Calculated properties

Crystal	System	Functional	Remark	Initial-state contribution to the W 4f7/2 core-level shift relative to W bonded to 6 F in gas-phase WF<sub>6</sub> [eV]
(101) face of alpha-cristobalite SiO<sub>2</sub> carrying 4.9 hydroxyls per square nanometre as single silanols	W atom (in F4H3N2W; bonded to 4 F and 2 N, and to O of the surface) of the adsorbed product of the step O-WF5* + N2H4 → O-WF4(NHNH2)* + HF (earlier: WF6 binds at O-H and loses F as HF), coverage 0.61 × 10¹⁴ cm⁻²	r²SCAN ΔSCF on r²SCAN+rVV10 geometries	not checked against measurements; the product may have lower forms; less sure for a transition metal in a compound	-1.87